Within PET-OMAD-S+D3(BJ) (machine-learned potential), the (110) surface of chalcopyrite ZnSnAs2 (I-42d) (6.2 Å film) is found to have a surface energy of 0.89 J/m2. Within r2SCAN, neutral hydrogen at an interstitial site (H(i)) in A15 Mo3Si (32-atom simulation cell) is found to have a density of states within about 0.4 eV of the Fermi level of 0.454 states/eV per atom. Within r2SCAN, monoclinic HfTiSn2S8 (C2/m) (remark: doubtful: it includes the strain energy of another functional's geometry) is found to have an energy of mixing from TiSnS4 and HfSnS4 in the Imma structure of 2.542 meV/atom. W2S3Se (P3m1) was studied in r²SCAN+D3(BJ), where its calculated widest gap near the Fermi level equals 0.740 eV and its calculated gap between filled and empty levels equals 0.740 eV. TiAlAs (Fdd2) was studied in PET-OMat-S (machine-learned potential), where its lowest optical phonon at the zone centre (negative if imaginary) equals 114.2 cm⁻¹. Within PBE, the (110) surface of Ta2NbC3 (I4/mmm) (9.0 Å film) is found to have a density of states within about 0.2 eV of the Fermi level of 0.368 states/eV per atom. Within optB86b-vdW, the (11-20) surface of GeSiCSn (R3m) (3.7 Å film) is found to have an electron affinity of 4.19 eV. tetragonal NbAs(110) surface (I41md) (3.6 Å thick film) was studied in PBEsol, where its work function equals 4.35 eV. Within PBE, a neutral titanium vacancy (V(Ti)) (site 1 of 2) in orthorhombic HfTi3O8 (Cmmm) (24-atom cell, chemical potentials of the pure elements) (remark: doubtful: it includes the strain energy of another functional's geometry) is found to have a formation energy of 14.86 eV. trigonal CdMgS2(11-20) surface (P3m1) (8.2 Å thick film) was studied in PET-OMAD-S (machine-learned potential), where its surface energy equals 0.47 J/m2. Li2SrNb2O7 (Cmcm) was studied in PBEsol, where its calculated widest gap near the Fermi level equals 1.780 eV and its calculated gap between filled and empty levels equals 1.780 eV. Within optB88-vdW, Bi substituting for Te (site 1 of 5) in WMo3Se3Te5 (P3m1) (1 in 15) is found to have a substitution energy of 1.47 eV.